{"compound": "gas-phase reaction ZrF3Cl → ZrF3 + Cl", "method": "r2SCAN-D4//PBE0-D3(BJ)", "remark": "not checked against measurements", "bond dissociation enthalpy (BDE) at 298 K [kJ mol⁻¹]": 497.8}
{"compound": "w-ZnO:Ca with Ca at 8.33% of cation sites", "system": "(0001) layer biaxially strained by +3%, one Zn₄₄Ca₄O₄₈ quasirandom cell, no configurational averaging", "method": "DFT (PBEsol)", "remark": "not checked against measurements", "static relative permittivity εr normal to c at constant strain": 10.33, "ε33^S (static)": 11.92}
{"compound": "solid-phase Sn(C₁₄H₂₂N₂)", "system": "molecular crystal, space group Cmcm, 2 formula units per primitive cell", "method": "rev-vdW-DF2", "density [g/cm3]": 1.566, "minimum cell length [Å]": 6.856, "median of the three unit-cell edge lengths [Å]": 10.593, "longest lattice parameter [Å]": 19.690, "wavenumber of the softest optical mode at Γ [cm⁻¹]": 23}
{"compound": "aqueous cleavage of the Si-F bond of Si(OSiH3)3-F (a cluster model of fluorinated SiO2) by acid hydrolysis with H3O⁺", "system": "1 M etchant, 3 more waters treated explicitly, associative channel", "method": "ωB97M-V/SMD//B3LYP-D4", "remark": "this method missed its lab check; probably too high, as the hydronium must stay beside the bond", "electronic energy of the pre-reaction complex with respect to the separated reactants [kJ mol⁻¹]": -26.2, "electronic energy of the first transition state (Si-O bond formation) relative to the separated reactants [kJ mol⁻¹]": 4.1, "electronic energy of the intermediate (IM, adduct) relative to the separated-reactant asymptote [kJ mol⁻¹]": -6.3, "second-transition-state electronic energy ΔE measured from the isolated reactants (Si–F bond scission accompanied by 2 H transfers) [kJ mol⁻¹]": 41.1, "electronic energy of the product complex relative to the isolated reactants [kJ mol⁻¹]": 3.8}
{"compound": "bare Ru(0001) surface", "system": "bis(ethylcyclopentadienyl)ruthenium adsorbed on a full inhibitor layer of methanesulfonic acid (bound by MeSO3H → CH3SO3* + ½ H2; 5.7 per nm²), less one molecule per cell,, slab cell with a surface area of 1.57 nm²", "method": "optB88-vdW//r2SCAN+rVV10", "remark": "not checked against measurements", "energy of molecular adsorption, with negative values meaning bound [eV]": -1.01}
{"compound": "O vacancy with 2 N replacing 2 neighboring O near the a-SiO₂/a-InGaZnO₄ interface (model 2)", "system": "within non-crystalline InGaZnO₄, 0.5 Å from interface no. 1", "method": "r2SCAN meta-GGA", "remark": "one site in one model; the glass itself may hold the carrier; the same calculation in HSE06 missed its lab check", "Et − Ev (+1/0), a-InGaZnO₄ [eV]": 0.97}
{"compound": "a-InGaZnO (In:Ga:Zn = 2:2:1)", "system": "O atom (bonded to 3 In and 1 Ga; to 2 In and 1 Ga without the defect; 3.64 Å from the defect) at interstitial H (charge +1; as a hydroxyl; nearest metals Zn at 2.4 Å, In at 2.6 Å, In at 2.7 Å, Zn at 2.8 Å and Ga at 2.9 Å)", "method": "HSE06 on r2SCAN geometries", "remark": "such values missed their lab check; a learned potential made the glass; the sign means little, as η is near 1", "C_Q(¹⁷O) [MHz]": -2.33}
{"compound": "copper dialuminide", "space_group": "I4/mcm", "system": "unsupported (100) film with a thickness of 0.8 nm, made, 8-layer slab, Al-terminated on both sides, outermost Al–Al interlayer spacing 1.09 Å before relaxation, transport along [001] at 300 K", "method": "r2SCAN meta-GGA", "remark": "not checked against measurements", "ballistic conductance per unit width at E − EF = -0.2 eV [G₀/nm]": 8.89, "ballistic conductance per unit width at E − EF = -0.1 eV [G₀/nm]": 8.48, "ballistic conductance per unit width at E − EF = +0.1 eV [G₀/nm]": 8.22, "ballistic conductance per unit width at E − EF = +0.2 eV [G₀/nm]": 9.48}
{"compound": "a-InGaZnO (In:Ga:Zn = 1:1:4)", "system": "O atom (bonded to 2 In and 2 Zn; 3.00 Å from the defect) at an O vacancy holding two H (charge +2; as one H on metal and a hydroxyl; the missing O was bonded to 1 In and 3 Zn; nearest metals Zn at 1.9 Å, Zn at 2.0 Å, Zn at 2.4 Å, In at 2.6 Å and Ga at 3.1 Å)", "method": "r2SCAN meta-GGA", "remark": "such values missed their lab check; a learned potential made the glass", "C_Q(¹⁷O) [MHz]": 3.41, "quadrupole asymmetry parameter η": 0.45}
{"compound": "layer of (100)-oriented o-Hf₀.₅Zr₀.₅O₂ with an amorphous SiO₂ underlayer", "system": "O atom (bonded to 2 Zr at 2.10 to 2.20 Å and 2 Hf at 2.28 to 2.42 Å; 2.1 Å from the defect's centre; 2.5 Å into the orthorhombic Hf0.5Zr0.5O2 from the interface) at an O vacancy (charge +2; 3.0 Å into the orthorhombic Hf0.5Zr0.5O2 from the interface) in a stack", "method": "HSE06 hybrid DFT", "remark": "one small model of the interface; the alloy is an ordered stand-in", "ground-state IAO charge of O [e]": -0.83}
{"compound": "pristine Au(111)", "system": "ordered monolayer of the phosphonic acid C4H11O3P (R-PO(OH)2 → RPO3H* + ½ H2, R = butyl), molecules packed at 3.92 per nm², 2 to a cell", "method": "r2SCAN+rVV10 on rev-vdW-DF2 geometries", "remark": "this kind of calculation missed its lab check; such changes were mostly too negative; without the herringbone reconstruction", "work function change upon coating [eV]": -0.92}
{"compound": "tetragonal (P42/nmc) Hf0.5Zr0.5O2 with Al on 3.12% of the cation sites and Ta on 3.12% of the cation sites", "system": "stress-free, one quasi-random Hf15Zr15AlTaO64 cell", "method": "DFT (PBEsol)", "remark": "not checked against measurements; the cell is held, and may deform if free", "ε∞ (mean)": 5.34}